- a-InGaZnO₄ (cooling rate 270 K/ps), O atom (bonded to 3 In and 1 Zn; 3.03 Å from the defect) at interstitial H (charge -1; as H on metal; nearest metals In at 1.8 Å, Zn at 2.0 Å, Zn at 2.5 Å, Ga at 3.2 Å and Zn at 3.2 Å): LAK on r²SCAN geometries (remark: such values missed their lab check; a learned potential made the glass; usually not the lowest form at this charge; includes a lasting rearrangement of the glass) C_Q(¹⁷O) 2.66 MHz
- bare Cu₂O(111) surface, ordered monolayer of the carboxylic acid C12H24O3 (R-COOH → RCOO* + H*, R = 11-hydroxyundecyl, H* on a surface anion): BEEF-vdW on rev-vdW-DF2 geometries (remark: not checked against measurements; a non-stoichiometric surface may be more stable; a small difference, which magnifies errors; at one density or more, not every molecule is bonded to the surface; at one density or more, protons moved, so the layer isn't quite the equation's product; at one density or more, includes a rearrangement of the surface) incremental reaction energy per added molecule (3.23 → 4.84 nm⁻², negative if exothermic) -1.3 eV
- initially bare amorphous Al₂O₃ surface at an adsorbed HF coverage of 9.9 nm⁻², 1.11 nm² supercell: r²SCAN+rVV10 (remark: a rebuilt layer, which a real surface needn't reach; from a provisional projection; one patch of a glass that a learned potential made; the slab may be too thin) mean ICOHP in the starting surface of the oxygen–aluminum back bonds that remain intact, surface O subsequently bonded to 1 added H -6.83 eV, ⟨ICOHP⟩ of intact O–Al backbonds, after modification, surface O with 1 added H -5.42 eV
- 4H-SiC (space group P63mc), B on Si's site next to F on C's site, 4H polytype, charge +2, Cs symmetry, atom: the defect's B, with 3 C as neighbours: r2SCAN meta-GGA highest single-atom vibrational wavenumber with all other atoms frozen 761 cm⁻¹, Einstein-oscillator wavenumber ν̃_E for one atom vibrating along its second-stiffest axis in an otherwise rigid lattice 749 cm⁻¹, ν̃_E (softest axis, all other atoms fixed) 639 cm⁻¹
- fluorine-on-oxygen substitutional defect in amorphous indium-gallium-zinc oxide (In:Ga:Zn molar ratio of 5:1:3), O site with Ga–O = 1.79 Å, Zn–O = 1.88 Å and In–O = 2.10 Å before defect formation: DD-PBE0 (remark: a learned potential made the glass; not checked against measurements; one site in one model) energy change on filling the oxygen vacancy from ½F₂ (charge 0 before and +1 after, Fermi level at the conduction band edge, negative if favourable) -4.24 eV, energy change on filling the oxygen vacancy from ½F₂ (charge +2 before and +1 after, Fermi level at the conduction band edge, negative if favourable) -4.19 eV
- dissociation of rearranged CHFBr₂⁺ into CFBr₂⁺ and H in the gas phase: ωB97M-V//ωB97X-D3(BJ) (remark: not checked against measurements) dissociation energy at 0 K 1.74 eV
- aqueous conversion of [Ti(C6H5O)(OH)3(H2O)] (distorted trigonal bipyramidal, singlet, ligand bound by 1 phenolic O) to [Ti(C6H6O)(OH)4] (trigonal bipyramidal, singlet, ligand bound by 1 phenolic OH), balanced by liquid water; ligand, in any protonation state: phenolate: r²SCAN-D4/SMD//B3LYP-D4 with no outer waters (remark: not checked against measurements) standard Gibbs energy change at 25 °C 20.0 kJ mol⁻¹
- H interstitial near the amorphous HfO₂/amorphous InGa₃Zn₂O₈ interface, amorphous InGa₃Zn₂O₈ layer, 0.9 Å away from interface 2, bonded to 1 oxygen when the charge is +1, and to 1 hafnium and 2 zinc when it is -1, Fermi level at the top of the valence band of amorphous InGa₃Zn₂O₈, with respect to H₂ molecules: HSE06 hybrid DFT (remark: one site in one model; not checked against measurements) ΔH_f (q = +1) -3.03 eV, ΔH_f (q = -1) 4.03 eV
- amorphous gallium zinc oxide with an atomic Ga:Zn ratio of 2:1, O vacancy (charge +1; the missing O was bonded to 3 Ga; nearest metals Ga at 1.5 Å, Ga at 2.2 Å, Ga at 2.6 Å, Zn at 3.3 Å and Ga at 3.3 Å): HSE06 on r²SCAN geometries (remark: not checked against measurements; a learned potential made the glass; this form is never the stable one in HSE06) In, Ga and H hyperfine-induced ESR width (SD of the full spectrum about its centre) 71.9 mT, standard deviation of the complete electron paramagnetic resonance line shape from hyperfine coupling to all indium, gallium and hydrogen nuclei but the single largest contributor 35.0 mT, unpaired-spin participation ratio relative to the cell size (about 170 atoms) 0.043
- clean Si(001)-2×1, reaction AsH3(g) → AsH2* + H* (dissociative adsorption; AsH2 goes to the Ga atom and H to the Si atom) at the two atoms of one dimer (bare Si and bare Ga), 2.36 nm² cell: transition-state theory on HSE06-D3(BJ)//r²SCAN+rVV10 (remark: r2SCAN+rVV10 missed its lab check on barriers; a lower path may exist; the adsorbed state is at another site) lg(k/s⁻¹), adsorbed state → TS, at 400 °C 5.8, lg(k/s⁻¹), adsorbed state → TS, at 600 °C 7.5, lg(k/s⁻¹), adsorbed state → TS, at 800 °C 8.5, lg(k/s⁻¹), adsorbed state → TS, at 1000 °C 9.3
- gas-phase dissociative ionization e⁻ + SiH2(NHtBu)2 → SiH(NHtBu)2⁺ + H + 2 e⁻: PBE0-D3(BJ)//ωB97X-D3(BJ) (remark: not checked against measurements) minimum energy thermochemically required for the reaction at 0 K 9.00 eV
- TiN (space group Fm-3m), Co migration by the vacancy mechanism, on Ti's site, paired with a vacancy of Ti, rich limits set by the pure elements or spontaneous vacancies, ignoring other compounds: r2SCAN meta-GGA (remark: this method missed its lab check; diffusion in real samples may be far faster) activation energy of diffusion with equilibrium vacancies, Ti-rich 5.31 eV, activation energy of diffusion with equilibrium vacancies, N-rich 3.10 eV
- Σ33 (554)/[11̄0] symmetric tilt boundary of bcc-W: DFT (PBEsol) (remark: not checked against measurements) work of separation of the interface 5.23 J/m^2
- amorphous In-Ga-Zn-O (In:Ga:Zn = 1:1:4), O atom (bonded to 4 Zn; 3.17 Å from the defect) at an O vacancy holding two H (charge 0; as two H on metals; the missing O was bonded to 1 Ga and 2 Zn; nearest metals Zn at 1.8 Å, Zn at 1.9 Å, Ga at 2.4 Å, Zn at 3.3 Å and Ga at 3.3 Å): r2SCAN meta-GGA (remark: not checked against measurements; a learned potential made the glass; with the core hole its sign may differ) O 1s binding energy shift in the initial-state approximation, relative to the O mean in the pristine film -0.14 eV, ΔE_B(O 1s, initial state) with respect to the same site in the defect-free cell 0.19 eV
- Ge (germanium), Ni interstitial defect (Niᵢ), charge state 0, 1×10²⁰ defects per cm³: r²SCAN + T-matrix and Boltzmann transport (remark: this method missed its lab check; rough, as an atom is too loosely held to be harmonic) average rate of phonon scattering by defects at 0.5 THz 0.015 ns⁻¹, average rate of phonon scattering by defects at 1 THz 0.35 ns⁻¹, average rate of phonon scattering by defects at 1.5 THz 26 ns⁻¹, average rate of phonon scattering by defects at 2 THz 48 ns⁻¹, average rate of phonon scattering by defects at 3 THz 72 ns⁻¹, average rate of phonon scattering by defects at 4 THz 28 ns⁻¹
- Rh(C2H4)2(acac) adsorbed on Rh(111) precovered with 23.5 B per nm², 1.57 nm² cell, acac: acetylacetonate: RPBE//rev-vdW-DF2 (remark: the same calculation in rev-vdW-DF2 missed its lab check on clean surfaces; an adsorbed state may be short-lived; it may split as it lands; the layer has a lower arrangement that the search missed; the search may have missed a lower arrangement of the layer; it binds differently on the clean surface) ΔE_ads relative to the clean surface (positive = weaker adsorption) -0.31 eV
- HCl adsorbed on amorphous Ta2O5 with 4.7 OH per nm², coverage 0.79 per nm², reacted: split into Cl (on Ta) and H (on O), 1 Cl-H bond opened: rev-vdW-DF2//r²SCAN+rVV10 (remark: not checked against measurements; one small patch, and a learned potential made the glass; the surface is metastable, as it has a lower form; other products may be lower) energy change on reactive adsorption of the gas-phase molecule (negative if exothermic) -1.25 eV
- ZrO₂ (polar orthorhombic Pca2₁) doped with Ga on 6.25% of the cation sublattice and charge-balanced by vacancies on 1.56% of O sites, (111) film, +2% biaxial strain, Zr₃₀Ga₂O₆₃ SQS cell, single domain, axis 1 = long axis, axis 3 ∥ P (fluorite reference): DFT (PBEsol) (remark: not checked against measurements) stiffness coefficient C11 254 GPa, stiffness coefficient C22 328 GPa, stiffness coefficient C33 355 GPa, stiffness coefficient C23 109 GPa, stiffness coefficient C13 73 GPa, stiffness coefficient C12 83 GPa
- gaseous SO3, name: sulfur trioxide: ωB97M-V without VV10//ωB97X-D3(BJ) (remark: not checked against measurements) rotationally averaged electronic polarisability in the static limit 4.18 Å^3
- Cl interstitial in amorphous In-Ga-Zn-O (In:Ga:Zn = 4:1:1), site that at charge -1 holds Cl as chloride bridging three In cations at 2.59, 2.72 and 2.72 Å, Fermi energy at the conduction band bottom, half of one Cl₂ molecule as reference: HSE06 (relaxed in HSE06) (remark: a learned potential made the glass; not checked against measurements; one site in one model) charged-state formation energy (q = -1) -0.49 eV
- perovskite CaTiO3, (110) film clamped to the lattice of SrRuO3, space group Pna21, pseudocubic axes a ≤ b: r²SCAN+rVV10 (remark: not checked against measurements) average a-axis polar displacement of titanium atoms 0.000 Å, average polar displacement of Ti along b 0.000 Å, mean polar off-centring of titanium along the c axis 0.118 Å
- monoclinic HfO2 (space group P21/c), interstitial Ir, net spin 1 μB at charge 0 and 0 μB at charge -1, in a metastable form at charge 0: r2SCAN meta-GGA (remark: one charge is never the lowest (negative U); the carrier changes its orbital on the way; the host also self-traps holes; such barriers missed their lab check, and real ones can be far lower) E_b (Marcus), hole capture, q = -1 0.60 eV
- bimolecular surface reaction of Al(CH₃)₃ and MoOCl₄ adsorbates to Al(CH₃)₃Cl and MoOCl₃ adsorbates on the (321) face of molybdenum: optB88-vdW//rev-vdW-DF2 (remark: this method puts whole depositions too far uphill) reaction energy with each species adsorbed separately -0.30 eV
- GaCl3 adsorbed on bare bixbyite In2O3(111), coverage 0.56 per nm², intact: r²SCAN+rVV10 adsorption-induced deformation energy of the surface 0.46 eV, ΔE_def of the adsorbate 0.97 eV, adsorbate-slab interaction energy, excluding deformation energies -4.30 eV, nonlocal vdW term of the adsorption energy -0.39 eV, ΔE_ZPE on adsorption 0.02 eV, highest harmonic wavenumber of the adsorbate 441 cm⁻¹
- beta-Ga2O3 (space group C2/m), vacancy of O next to a vacancy of O, charge +2, on the O site with 3 Ga at 1.84 to 1.94 Å: r2SCAN meta-GGA (remark: the vacancy's electrons may be shared out unevenly) Bader charge of one Ga atom 3.3 Å from the defect center 1.91 e, Bader charge of one Ga atom 3.4 Å from the defect center 1.94 e, Bader charge of one O atom 3.6 Å from the defect center -1.30 e, average partial charge from Bader analysis of 4 oxygen atoms 3.7 Å away from the defect center -1.30 e, Bader charge of one O atom 4.2 Å from the defect center -1.30 e, Bader charge of one O atom 4.3 Å from the defect center -1.30 e
- amorphous In-Ga-Zn-O (In:Ga:Zn = 3:1:2), O atom (bonded to 2 In and 1 Ga at 1.85 to 2.07 Å), sample 1, generated by quenching, no defect introduced: HSE06 on r²SCAN geometries (remark: such values missed their lab check; a learned potential made the glass) C_Q(¹⁷O) 3.31 MHz
- N* adlayer on Si-terminated ZrSi₂(021) (cell axes c < a < b), supercell area of 0.92 nm²: harmonic free energies on rev-vdW-DF2 (remark: not checked against measurements; rough, and ignores reactions; a lower bound, as no denser layer was counted) thermodynamic equilibrium coverage (T = 200 °C, p = 10 Pa N₂) 18.6 per nm², thermodynamic equilibrium coverage (T = 300 °C, p = 10 Pa N₂) 18.6 per nm², thermodynamic equilibrium coverage (T = 400 °C, p = 10 Pa N₂) 18.6 per nm²
- Ta((CH3)3CN)(N(CH3)2)3(NH3) adsorbed on N-terminated ε-TaN(10-11): rev-vdW-DF2 Bader charge on the adsorbate (net) -0.15 e, Δφ on adsorption at 1.96 nm² per adsorbate -0.96 eV, highest harmonic vibrational frequency of the adsorbate 3447 cm⁻¹
- clean Si(001)-2×1 with a single Sn atom immediately beneath the site, reaction GeH4(g) → GeH3* + H* (dissociative adsorption) at the two atoms of one dimer (bare Si and bare Si), 2.36 nm² supercell: RPBE//r²SCAN+rVV10 (remark: not checked against measurements) adsorption energy prior to reaction, negative for binding -0.02 eV, reaction energy ΔE, separated reactants → product -1.77 eV
- elementary step IrCl₃* + H* → IrCl₂* + HCl* on Ir(111): harmonic transition-state theory on rev-vdW-DF2 (remark: this method missed its lab check on barriers; only an estimate, as no saddle converged) lg(k_f/s⁻¹) at 200 °C, site-normalised, unit coverages 3.4, lg(k_f/s⁻¹) at 300 °C, site-normalised, unit coverages 5.3, lg(k_f/s⁻¹) at 400 °C, site-normalised, unit coverages 6.7
- the gas-phase ion-pair formation e⁻ + BH2F → BH2⁺ + F⁻ + e⁻: PBE0-D3(BJ)//ωB97X-D3(BJ) (remark: not checked against measurements) minimum energy thermochemically required for the reaction at 0 K 12.32 eV
- O interstitial near the amorphous HfO₂/amorphous In₃GaZn₂O₈ interface, 0.9 Å into the amorphous HfO2 from interface 1, bonded to 2 Hf + 1 O at charge +1, bonded to 1 Hf + 1 In + 1 Zn at charge -2: TASK (remark: one site in one model; a metastable level in HSE06; the same calculation in HSE06 missed its lab check) thermodynamic transition level ε(0/-1) relative to the valence band maximum of amorphous In₃GaZn₂O₈ 0.66 eV, thermodynamic transition level ε(-1/-2) relative to the valence band maximum of amorphous In₃GaZn₂O₈ 0.32 eV